Simulation summary

- SrAg2MnCl6 (space group R-3): r2SCAN+U+rVV10 volume 25.6 Å^3/atom
- Fe5Co3 (space group R-3m): r2SCAN meta-GGA interband contribution to ε2 at 0.5 eV 15, interband contribution to ε2 at 0.75 eV 31, interband contribution to ε2 at 1 eV 36, interband contribution to ε2 at 1.25 eV 23, interband contribution to ε2 at 1.5 eV 20, interband contribution to ε2 at 2 eV 20
- copper selenate (CuSeO4) (space group P2_1/m): r2SCAN shifted to the HSE06 gap index of refraction at 44° to the a-axis for a wavelength of 589 nm 1.90, refractive index along the b axis at 589 nm 1.95, principal refractive index at 589 nm (axis inclined 23° to c) 2.00
- Ba2Cu2HfS5 (space group C2/m): r2SCAN shifted to the HSE06 gap theoretical absorption onset energy minus bandgap 0.30 eV, E_onset (direct absorption, α = 10/μm) 2.99 eV, direct optical absorption coefficient α at λ = 589 nm 2.9 per μm, ideal solar cell efficiency η (thickness L = 0.5 μm, direct absorption) 22.0 %
- Pd8BAs2 (space group C2/m): r2SCAN meta-GGA Vzz at the B nucleus 0.96 ×10²¹ V/m², (Vxx − Vyy)/Vzz at the B site 0.71, magnitude of e²qQ/h at the B site 0.942 MHz, highest nuclear quadrupole resonance frequency of boron 0.509 MHz, Vzz at the As nucleus -5.23 ×10²¹ V/m², (Vxx − Vyy)/Vzz at the As site 0.37
- C15H14BrNO4 (space group P1): r2SCAN+rVV10 compression modulus 13 GPa
- Ta4CuGa (space group I422): r2SCAN meta-GGA volume 16.3 Å^3/atom
- Cs3Sm3PuS8 (space group R-3m): r2SCAN+rVV10 electron effective mass in the ab plane 7.3 mₑ
- Nb2Cr3Ir (space group P6_3/mmc): r2SCAN meta-GGA density of states at the Fermi level 0.82 per eV per atom
- CsBa2PuO5 (space group Immm): r2SCAN meta-GGA magnitude of the Pu spin magnetic moment with spin-orbit coupling 2.63 Bohr magnetons, total spin moment (SOC included) 2.86 μB per formula unit
- C8H20Cl3NPd (space group C2/m): r2SCAN + spin-orbit coupling valence-band spin splitting 0.00 meV, linear-in-k valence-band spin-splitting parameter 0.00 eV Å, conduction-electron spin splitting 0.00 meV, conduction-band spin-splitting constant α 0.00 eV Å
- Y3Cu3Sb4 (space group I-43d): GW (G0W0 from r2SCAN) quasiparticle weight at the valence band maximum 0.77, Z_CBM 0.76